First-principles data

crystal, space group, system, theory, remark, result
titanite-type CaGe2O5, C2/c, "Cr substituting for Ge (6-fold site), 1 in 8", PBEsol, -, total spin magnetic moment of the cell 2 Bohr magnetons; largest local spin magnetic moment μ_spin 1.689 Bohr magnetons
SrCu2B2O6, I4/mcm, "neutral O interstitial, 44-atom cell", r2SCAN, "not the ground state; doubtful: the moment doesn't fit the electron count, so bands are partly filled on this k-mesh", total spin magnetic moment of the cell 7.5 Bohr magnetons; largest local spin magnetic moment μ_spin 0.888 Bohr magnetons
Ca2LaRuO6, R-3, "Re substituting for Ru, 1 in 4", r2SCAN, doubtful, total spin magnetic moment of the cell 7 Bohr magnetons; largest local spin magnetic moment μ_spin 1.956 Bohr magnetons
cubic BAs, F-43m, "Pt substituting for B, 1 in 27", PBEsol, doubtful, total spin magnetic moment of the cell 0.091 Bohr magnetons; largest local spin magnetic moment μ_spin 0.015 Bohr magnetons
ordered CsBr₀.₆I₀.₄, No. 12, "point defect Iᵢ⁰, 30-atom supercell", r2SCAN, -, total spin magnetic moment of the cell 1 Bohr magnetons; largest local spin magnetic moment μ_spin 0.443 Bohr magnetons
ZrSiO4, I41/amd, "As substituting for O, 1 in 32", PBEsol, -, total spin magnetic moment of the cell 1 Bohr magnetons; largest local spin magnetic moment μ_spin 0.307 Bohr magnetons
FeSi2, P4/mmm, "Co substituting for Fe, 12.5% Co", PBEsol, doubtful, total spin magnetic moment of the cell 0.741 Bohr magnetons
scheelite LuVO₄, -, "point defect Ta_Lu, sublattice concentration 1/4", SCAN+rVV10, -, total spin magnetic moment of the cell 2 Bohr magnetons; largest local spin magnetic moment μ_spin 0.944 Bohr magnetons